First-principles data

formula & space group & functional & transverse elastic wave velocity in the polycrystal [km/s] & elastic Debye temperature θD [K] \\
\hline
Pd3Au & Cmmm, No. 65 & GGA-PBEsol & 1.857 & 252.5 \\
K2AgAuS2 & Ama2 & GGA-PBEsol & 1.908 & 218.8 \\
InAl4P2As3 & I-4m2, No. 119 & HSE & 3.407 & 397.4 \\
MgGaAlSe3Te & P1, No. 1 & GGA-PBEsol & 2.012 & 223.2 \\
NaLiInGaS4 & P1, No. 1 & MACE-MPA-0 (machine-learned potential) & 2.014 & 230.9 \\
UCd2P2O10 & C2/m, No. 12 & PBEsol+U & 2.571 & 351.4 \\
InGa2AlAs4 & I-4, No. 82 & GGA-PBEsol & 2.718 & 311.9 \\
Ga4PAs3 & Amm2, No. 38 & WC & 2.969 & 348.5 \\
KAsH4 & C2, No. 5 & GGA-PBEsol & 1.723 & 234.2 \\
CsTaBr6 & C2/m & GGA-PBEsol & 0.796 & 79.58 \\
MnNi4Ge6 & I-42m, No. 121 & GGA-PBEsol & 2.350 & 321.5 \\
Li2CaAsP & Cm, No. 8 & PET-OMat-S (machine-learned potential) & 3.180 & 399.5 \\
MgHg2SSe2 & Cmc2_1, No. 36 & GGA-PBEsol & 1.513 & 169.9 \\
LiYbTe2 & Fd-3m & PET-OMat-S (machine-learned potential) & 1.787 & 194.3 \\
Cu3VSe2Te2 & I-4m2, No. 119 & MACE-MPA-0 (machine-learned potential) & 1.871 & 212.3 \\
NaBiTi2O6 & P4mm, No. 99 & HISS & 2.622 & 374.0 \\